Calculations on orthorhombic NbW2Mo2 intermetallic in Fmmm (+2% strain along the [100] axis, no transverse cell relaxation) with PET-MAD-S 1.6 (machine-learned potential) yield an E_strain of 6.230 meV per atom and a uniaxial normal stress (compression negative) of 6.078 GPa.
With EAM (force field), we obtain for cubic Au2Pb intermetallic in Fd-3m (-1% (001) biaxial strain) an E_strain of 1.240 meV per atom and a half-trace of the in-plane stress tensor (compression negative) of -0.953 GPa.
Calculations on GeSi2N4 in P21/m (+0.5% uniaxial strain along [001]) with SevenNet-0 (machine-learned potential) yield an E_strain of 0.235 meV per atom and a uniaxial normal stress (compression negative) of 1.343 GPa.
Calculations on orthorhombic TaW3 intermetallic in Ama2 (+2.25% strain along the [001] axis, no transverse cell relaxation) with EAM (force field) yield an E_strain of 10.23 meV per atom and a uniaxial normal stress (compression negative) of 8.454 GPa.
Calculations on In4Ga4S3Se5 in P3m1 (+2.25% shear strain between [1-100] and [0001]) with PBE+D3(BJ) yield an E_strain of 0.356 meV per atom and a tangential stress of 0.194 GPa.
Calculations on CsB2C6 in Amm2 (-1.6% uniaxial strain along [010]) with GGA-PBE (remark: doubtful) yield an E_strain of 3.276 meV per atom.
With PET-MAD-S 1.6+D3(BJ) (machine-learned potential), we obtain for monoclinic HfSi5N8 in Pm (+1.2% (001) biaxial strain) an E_strain of 3.594 meV per atom and a half-trace of the in-plane stress tensor (compression negative) of 4.243 GPa.
With r²SCAN, we obtain for trigonal niobium vanadium carbide Nb3VC2 in P3m1 (sheared by +3.6% between the [0001] and [11-20] axes) an E_strain of 2.832 meV per atom and a tangential stress of 1.837 GPa.